TlSr2Nb3O10 (P4/mmm) by DFT-r2SCAN -> E_above_hull 11 meV/atom, cohesion energy 6.25 eV atom⁻¹, density ρ 5.80 g cm⁻³, formation energy per atom including spin-orbit coupling -2.904 eV atom⁻¹
CdSiAsP (I212121) by DFT-r2SCAN -> conduction-band effective mass 0.34 m_0
V7B4C4 (Immm) by DFT-r2SCAN -> compression modulus 299 GPa
Li2PuF8 (I4/mmm) by r²SCAN+U -> volume per atom 12.1 Å³ per atom
ScZr4Ti (P-1) by DFT-r2SCAN -> number of electrons in occupied 3d states per Sc atom 1.8, Sc 3d-band center vs. EF (occupied states) -1.07 eV, number of electrons in occupied 4d states per Zr atom 3.2, Zr 4d-band center vs. EF (occupied states) -1.34 eV, number of electrons in occupied 3d states per Ti atom 2.8, Ti 3d-band center vs. EF (occupied states) -1.16 eV
ErTmO2(CN2) (P3m1) by DFT-r2SCAN -> volume per atom 13.3 Å³ per atom
Cu2C4N2H4SI2 (P-1) by r²SCAN+rVV10 -> mean atoms-in-molecules (AIM) charge on Cu 0.45 e, mean atoms-in-molecules (AIM) charge on C 0.45 e, mean atoms-in-molecules (AIM) charge on N -1.30 e, mean atoms-in-molecules (AIM) charge on H 0.22 e, mean atoms-in-molecules (AIM) charge on S -0.05 e, mean atoms-in-molecules (AIM) charge on I -0.47 e
NiIr2Pd (R-3m) by DFT-r2SCAN -> volume per atom 13.6 Å³ per atom